Computed values

Within rVV10, monoclinic C20H12N4S4 [C2/c, no. 15] (at 2 GPa) is found to have a lowest optical phonon frequency at Γ (imaginary shown as negative) of 34.35 cm^-1.
rhombohedral AlInS2 [R3m, no. 160] was studied in GGA-PBEsol, where its lowest optical phonon frequency at Γ (imaginary shown as negative) equals 38.23 cm^-1.